TiIrO3 (space group R-3m) was studied in DFT-PBEsol, where its lowest zone-center optical phonon frequency (negative if imaginary) equals -512.7 1/cm.
Ni12AlAgCu2 (space group P-1) (+3% biaxial strain in the (010) plane) was studied in EAM (force field), where its strain energy equals 10.09 meV/atom and its avg. in-plane stress (+ = tension) equals 4.003 GPa.
V4WC4P (space group R-3m) was studied in DFT (LDA), where its ΔHf equals -0.5 eV/atom.
Within DFT-PBEsol, FeCoPd4Mn10 (space group C2/m) (remark: doubtful) is found to have a ρ_calc of 9.449 g/cc, a mean distance to the closest neighbouring atom of 2.461 angstrom, a cell parameter a of 5.575 angstrom, a length of lattice vector b of 15.08 angstrom, a lattice constant c of 5.136 angstrom and a β angle of the conventional unit cell of 117.5 degrees.